crystal  space group  method  remark  mixing enthalpy with respect to P4/mmm RhNiMg2 and P4/mmm RhNiIn2 [meV atom⁻¹]
orthorhombic RhNiMgIn  #47  r2SCAN+rVV10  doubtful: the cell and its end members may not have kept one structure  -83.83